Computed values

We ran rVV10 on the (001) surface of NiSi in Pmmn (18.7 Å film) (remark: doubtful: it includes the strain energy of another functional's geometry) and found that its specific surface energy is 1.8 J/m².